DFT results

| Formula | Symmetry | System | Theory | Remark | Result | expt. |
|---|---|---|---|---|---|---|
| L12 Pt3Ag | Pm-3m | - | HSE06 | doubtful | average electron speed at the Fermi level 4.495 10⁵ m/s | - |
| Al₂Ta | #123 | - | vdW-DF3-opt2 | - | N(E) within ~0.4 eV of EF 0.644 states/eV per atom | - |
| Nb3Ir2NiZnAl2 | Amm2 | - | MACE-MPA-0 (machine-learned potential) | - | K0 176 GPa | - |
| Y₂O₂Se | #164 | under biaxial strain of +1.2% in the (0001) plane | DD-RSH-CAM | - | computed bandgap energy 3.86 eV | - |
| GaYH₆ | #166 | - | PET-OMat-S (machine-learned potential) | - | volume per atom 8.4 Å^3/atom | - |
| Zn₂Mg₂CdS₂Te₃ | #8 | - | r²SCAN | - | volume per atom 27.5 Å^3/atom | - |
| InCuZr | #186 | lattice fixed to that of ZrAuIn | rev-vdW-DF2 | - | N(E) within ~0.2 eV of EF 0.367 states/eV per atom | - |
| LuHOSe | #11 | - | GGA-PBEsol | - | volume per atom 15.4 Å^3/atom | - |
| Al₂In₂CaBaTe₈ | #89 | under biaxial strain of -3% in the (001) plane | r²SCAN | without LO-TO splitting | top zone-centre optical mode 326 cm^-1 | - |
| Zn₃Hg₂MgTe₆ | #156 | -1.2% axial strain in the [0001] direction | HSE06 | - | computed minimum direct band gap 1.188 eV; strain energy per atom 1.000 meV per atom; uniaxial normal stress (compression negative) -0.835 GPa | - |
| KCN | Pmmn | - | r²SCAN | - | min. optical phonon freq. at Γ (imag. as negative) 57.37 cm^-1; average ε∞ 2.026; orientationally averaged refractive index in the long-wavelength limit 1.423 | KCN (cubic, Fm-3m): refractive index = 1.41 (at 589 nm) |
| Cd₃PI₃ | #6 | - | PET-MAD-S 1.6+D3(BJ) (machine-learned potential) | - | volume per atom 35.4 Å^3/atom | - |
| HfSnO4 | I41/amd | - | revTPSS | - | E_form -2.35 eV/atom | - |
| L12 Cu₃Ag | - | - | EAM (force field) | - | volume per atom 13.5 Å^3/atom | - |
| AuNi₄Zr | #216 | - | r²SCAN-L | - | N(E) within ~0.2 eV of EF 0.639 states/eV per atom | - |
| PbFCl-type SrFI | - | - | GGA-PBEsol | - | min. optical phonon freq. at Γ (imag. as negative) 57.27 cm^-1; average ε∞ 3.645; orientationally averaged refractive index in the long-wavelength limit 1.909; ne − no -0.097 | - |
| Mg₄CdO₅ | #119 | strained +4.5% in shear between [001] and [100] | GGA-PBEsol | without LO-TO splitting | top zone-centre optical mode 633 cm^-1 | - |
| AuWZr₂ | #225 | - | HSE12s | - | single-crystal elastic constant C44 66.92 GPa; isotropic Poisson ratio (VRH) 0.341; speed of sound (longitudinal, polycrystalline) 4.437 km/s; transverse elastic wave velocity in the polycrystal 2.182 km/s; Debye temperature derived from elastic moduli 273.2 K | - |
| KRb₂TeH | #123 | +2% axial strain in the [100] direction | r²SCAN+D3(BJ)-ATM | - | strain energy per atom 1.395 meV per atom; uniaxial normal stress (compression negative) 0.666 GPa | - |
| Al₄CdCa | #216 | - | revTPSS | - | volume per atom 20.1 Å^3/atom | - |
| TlAu₃Sc₄ | #166 | P = 3 GPa | HSE06 | - | volume per atom 19.8 Å^3/atom | - |
| LiHfPtIn | F-43m | on the lattice of LiHfPtAl | r²SCAN | - | average nearest-neighbor distance 2.719 angstrom; average distance from the In site to its 8 nearest neighbors 2.719 angstrom | - |
| Mn₄NiCo₃ | #229 | - | LDA | - | volume per atom 10.8 Å^3/atom | - |
| La3In2 | Immm | -1.2% biaxial strain in the (010) plane | HSE06 | - | N(E) within ~0.2 eV of EF 0.627 states/eV per atom; strain energy per atom 2.191 meV per atom; average of the two in-plane principal stresses (tension taken as positive) -0.958 GPa | - |